HSE06 gives BaRuY3 in P63/mmc a calculated energy gap of 0.0 eV.
r2SCAN predicts that the (100) face of TaTi3 in Imm2 (8.4 Å slab) has a surface energy of 2.2 J/m².
HSE06 predicts that MgTe3Zn2 in Cmc21 has an a-axis lattice constant of 4.405 angstrom, a lattice parameter b of 23.03 angstrom, a length of lattice vector c of 7.235 angstrom, a density ρ of 4.867 g cm⁻³, an average nearest-neighbor distance of 2.682 angstrom and a smallest interatomic separation of 2.661 angstrom.
r2SCAN predicts that neutral Cu on the Sn site (site 2 of 2) in CuPd12Sn3 in P4/mmm (calculated in a cell of 32 atoms) has a density of electronic states g(E) within roughly 0.4 eV on either side of the Fermi level of 0.687 states/eV per atom.